Computed values

formula & symmetry & case & method & remark & work function [eV] \\
\hline
monoclinic Ag₂AuBa₄ & C2/m & (0 1 0) slab, 12.0 Å film & DFT-HSE06 & - & 2.44 \\
Sc3AuIn2 & P4/mmm & (101) surface, 12.7 Å film & vdW-DF3-opt1 & - & 3.85 \\
YMnFeGe2 & - & (100) film, about 8 Å thick, with Cu for the outermost Mn & DFT-HSE06 & doubtful & 4.06 \\
ReWSe₂S₂ & - & two-dimensional (2D) nanosheet & DFT-r2SCAN & doubtful & 4.27 \\
tetragonal ZnIr₃Ru₂ & P4/mmm & (1 1 0) slab, 5.7 Å film & DFT (LDA) & - & 4.94 \\
tetragonal Al₄Ca & I4/mmm & (1 0 0) slab, 8.6 Å film & PBEsol+D3 & - & 3.91 \\
hexagonal AlAu & P6₃/mcm & (0001) slab, 9.5 Å film & DFT-HSE06 & - & 4.63 \\
tetragonal CuAu & I4₁/amd & (1 0 1) slab, 10.3 Å film & vdW-DF3-opt2 & - & 5.03 \\
orthorhombic PdLaMg₂ & Cmcm & (0 1 0) slab, 10.4 Å film & optB88-vdW & - & 2.88 \\
HfTiSi & - & (101) film, about 10 Å thick (on the ordered crystal's own axes) & DFT-PBEsol & - & 3.18 \\
tetragonal GaIrZr₄ & I422 & (1 0 0) slab, 13.2 Å film & DFT-r2SCAN & - & 3.27 \\
orthorhombic Nb₂TaSi₆ & C222 & (0 0 1) slab, 13.1 Å film & WC & - & 3.98 \\
hexagonal PdCo₃ & P6₃/mmc & (10-10) slab, 8.9 Å film & DFT-PBEsol & - & 4.90 \\
trigonal H₂CoO₂ & P-3m1 & two-dimensional (2D) nanosheet, 4 layers & rev-vdW-DF2 & - & 2.25 \\
cubic BiRu₂Sc & Fm-3m & (1 1 0) slab, 9.1 Å film & mBEEF & - & 4.07 \\
orthorhombic FeNbGe & Pnma & (0 0 1) slab, 10.5 Å film & DFT-r2SCAN & - & 4.11 \\
Sc4RhInGa2 & R-3m & (10-10) surface, 4.1 Å film & DFT-HSE06 & - & 3.46 \\
hexagonal CrTiAs & P-62m & (10-10) slab, 11.4 Å film & DFT-r2SCAN & doubtful & 4.04 \\
tetragonal Sn₄Rh & I4₁/acd & (1 1 0) slab, 6.6 Å film & r2SCAN+D3(BJ)-ATM & - & 4.43 \\
tetragonal Zr₄N₅ & I4/m & (1 0 0) slab, 14.4 Å film & MS0 & - & 2.14 \\
orthorhombic Zn₂MnN₃ & Cmc2₁ & (1 1 0) slab, 9.4 Å film & WC & not the ground state & 4.17 \\
trigonal HfSrB₂C₂ & P-3m1 & (11-20) slab, 5.9 Å film & DFT-r2SCAN & - & 2.35 \\
Mo2AlC & R3m & (11-20) surface, 6.0 Å film & DFT (LDA) & - & 4.33 \\
tetragonal CuTi₃ & P4/mmm & (1 1 0) slab, 4.0 Å film & DFT (LDA) & - & 4.00 \\
orthorhombic Pd₄Te & Fdd2 & (0 1 0) slab, 9.9 Å film & DFT-r2SCAN & - & 4.54 \\
SnZrHfSe₆ & - & Ta incorporated on the Zr sublattice (Ta_Zr) in a sheet, 1 in 4 & DFT-r2SCAN & - & 5.62 \\
monoclinic CSi₇ & C2/m & (1 0 0) slab, 11.2 Å film & vdW-DF-cx & - & 4.37 \\
hexagonal Cu₃Ni & P-6m2 & (11-20) slab, 3.7 Å film & DFT-r2SCAN & doubtful & 4.50 \\
orthorhombic Ag₃Pd & Pmmn & (1 0 0) slab, 4.7 Å film & TASK & - & 4.29 \\
V₂TiC₂ & - & film, in (11-20) orientation,, about 7 Å thick (on the ordered crystal's own axes), with Cr for the outermost Ti & DFT-PBEsol & - & 4.02 \\
TiTa4W5 & P4/mmm & (110) surface, 6.8 Å film & DFT-HSE06 & - & 4.96 \\
hexagonal SnTa₄C₂P & P-6m2 & (11-20) slab, 4.9 Å film & DFT-r2SCAN & - & 3.87 \\